At the PBEsol on rescaled r²SCAN geometries level, brittle cleavage along a (100) sheet of Fe solutes occupying Mo lattice sites in Mo in Im3̄m, no. 229 (2.52 Fe atoms/nm² (1 per 4 primitive surface cells), charge-neutral supercell, cleaved between atomic layers 1.58 Å apart) (remark: not checked against measurements; may be of another magnetic state; not fully relaxed) shows a relaxed work of separation W_sep (both surfaces combined) of 6.69 J/m².
According to PBE0-D3(BJ)/SMD//B3LYP-D4 with 12 explicit outer waters, the aqueous equilibrium [Sc(H2PO4)(H2O)5]²⁺ + H2PO4⁻ ⇌ [Sc(H2PO4)2(H2O)4]⁺ + H2O (ligand, in any protonation state: phosphate) (remark: the same calculation in ωB97M-V/SMD missed its lab check; the method's mean absolute error on like measurements is 3.3 log units) has a base-10 logarithm of the binding constant K at 25 °C of 4.2.
According to DD-PBE0 on HSE06 geometries, Ir on Ti's site in rutile TiO2 in P42/mnm (charge +3, spin 1, about D2h symmetry, nucleus: Ti with 6 O at 1.84 to 2.10 Å, 3.08 Å from the atom with the most spin, mean of 2 alike) (remark: hardly checked against measurements for such a metal; the ground state is unsure) has an isotropic hyperfine parameter a for ⁴⁷Ti of -5.09 MHz and a dipolar hyperfine constant T for ⁴⁷Ti (A∥ = a_iso + 2T) of -1.10 MHz.
At the r²SCAN ΔSCF level, the V_As–Be_Al pair in zinc-blende AlAs (charge 0, atom: As with 1 Be at 2.22 Å and 3 Al at 2.45 to 2.46 Å, 2.2 Å from the defect) (remark: such values missed their lab check; one k-point can split like atoms by about 0.3 eV) shows an EB(As 3d) − EB(As 3d, perfect crystal) of -0.13 eV, an As 3d initial-state CLS vs. defect-free bulk of -0.16 eV and a final-state relaxation contribution to the As 3d BE shift from the perfect-lattice value of 0.03 eV.
According to rev-vdW-DF2, Br elimination from adsorbed SiH₃Br to adsorbed SiH₃ on Si-terminated ZrSi₂(021) (lattice axes c < a < b) (remark: this method missed its lab check) has a barrier height from the adsorbed reactant to the transition state of 0.12 eV and an Ea,app (from the gas-phase reactant) of -0.41 eV.
According to RPBE, Co substituting for Al at the Σ7 (321)[1̄11] symmetric tilt grain boundary in CsCl-type RuAl (one solute per 1.00 nm² of boundary area) (remark: not checked against measurements) has an effect of solute on work of separation, per solute atom, Rice-Wang (positive = cohesion-enhancing, negative = embrittling), ground-state solute site on either fracture surface of 0.34 eV.
According to r²SCAN-D4//ωB97X-D3(BJ), the reactant complex of the gas-phase ligand exchange Hf(CH3O)(CH3)3 + Al(CH3)3 → Hf(CH3)4 + Al(CH3O)(CH3)2 (singlet) (remark: not checked against measurements) has an enthalpy minus the summed enthalpies of the isolated reactants, all at 298 K of -80.9 kJ/mol.
At the harmonic transition-state theory on optB88-vdW//rev-vdW-DF2 level, the reaction RhCl(PF3)2* → RhCl(PF3)* + PF3* on Rh(211) precovered with 5.6 Cl per nm² (1.78 nm² cell) (remark: the same calculation in rev-vdW-DF2 missed its lab check on clean surfaces' barriers; may be too fast, as any rise to the separated fragments isn't counted) shows a log10 of the unblocked reaction probability per gas-surface encounter at 300 °C (no blocking by the layer) of 0.0.